DFT results

CaHg₁₆Cd₁₅O₃₂ (space group C2/m, no. 12); r2SCANh; volume 16 Å³ per atom